Crystal, System, Theory, Bond length from Si to the ligand's phenolic O [Å], Bond length from Si to oxo [Å], Bond length from Si to hydroxide [Å]
aqueous [SiO2(C6H5O)(OH)]²⁻, "tetrahedral, singlet, ligand bound by 1 phenolic O; ligand, in any protonation state: phenolate", B3LYP-D4/C-PCM with no outer waters, 1.740, 1.590, 1.709